Computed values

| formula | symmetry | theory | remark | excess enthalpy over a mechanical mixture of P2/m Li2LaBiSe4 and P2/m Li2LaBiS4 [meV atom⁻¹] |
|---|---|---|---|---|
| BiLaLi2Se3S | Pm, No. 6 | rSCAN | doubtful: it includes the strain energy of another functional's geometry | -5.345 |